Se39Si12Te49 glass by r2SCAN+rVV10 (remark: a learned potential made the glass; its conductivities tend to be high) => Cahill–Pohl κ_min at 300 K 0.23 W/m-K, high-T Cahill-Watson-Pohl minimum thermal conductivity 0.23 W/m-K, longitudinal sound speed c_L 2.11 km s⁻¹, transverse speed of sound 1.12 km s⁻¹
Ge36Se25Te39 glass by r2SCAN with HSE06's shift (remark: a learned potential made the glass) => n(1550 nm) 3.868